Simulation summary

## ordered Cd$_{0.5}$Hg$_{0.5}$Se$_{0.5}$Te$_{0.5}$ in Pm, monoclinic
N12 results
remark: without LO-TO splitting
highest phonon wavenumber at q = 0 (without LO–TO splitting): 165 cm^-1

## Sc$_2$SbTe in P-6m2, hexagonal
DFT (r2SCAN) results
V/N: 25.9 Å³/atom

## ordered Ba$_{0.75}$Sr$_{0.25}$C$_2$ in C2, monoclinic, +1.8% shear strain between [100] and [010]
hybrid DFT (HSE06) results
calculated lowest direct bandgap: 3.573 eV
total energy per atom referenced to zero strain: 0.641 meV/atom
tangential stress: 0.494 GPa

## CsPb$_2$F$_5$ in I4/mmm, tetragonal, +0.8% uniaxial strain along [100]
r²SCAN+rVV10+SOC results
calculated band gap E$_g$: 3.59 eV

## K$_2$PtSe$_2$ in Cmc2$_1$, orthorhombic
SevenNet-0 (machine-learned potential) results
lowest ω$_{opt}$(Γ) (< 0 if imaginary): 21.27 cm^-1

## V$_2$MoFe in Fm-3m, cubic, on the lattice of V2CrFe
DFT (PBEsol) results
net magnetic moment μ: 0.00 μB/atom

## HfNiGa in I4mm, tetragonal
DFT (LDA) results
heat of formation: -0.48 eV atom⁻¹

## ScRh$_2$Pt in P4/mmm, tetragonal
DFT (r2SCAN) results
heat of formation: -0.84 eV atom⁻¹